First-principles data

| formula | space group | case | functional | remark | ¹⁷⁷Hf principal hyperfine coupling constant (smallest in magnitude) [MHz] | intermediate-magnitude principal value of the ¹⁷⁷Hf hyperfine tensor [MHz] | largest-magnitude principal value of the ¹⁷⁷Hf hyperfine tensor [MHz] |
|---|---|---|---|---|---|---|---|
| monoclinic HfO2 | P21/c | Nb substituting for Hf paired with a F interstitial defect, charge -1, spin 1/2, about C1 symmetry, nucleus: Hf with 7 O at 2.04 to 2.26 Å, 3.44 Å from the atom with the most spin | HSE06 | hardly checked against measurements for such a metal; the isotropic part lacks core polarization | 12.5 | 13.1 | 13.7 |
| ordered Hf0.5Zr0.5O2 | Pc | N substituting for O paired with Sr substituting for Hf, polar orthorhombic phase, Hf and Zr in alternate (001) planes, charge 0, spin 1/2, on the O site with 2 Hf and 1 Zr at a mean 2.11 Å, about C1 symmetry, nucleus: Hf with 7 O at 2.03 to 2.37 Å, 3.0 Å from the atom with the most spin | HSE06 | the isotropic part lacks core polarization | 8.35 | 8.61 | 13.3 |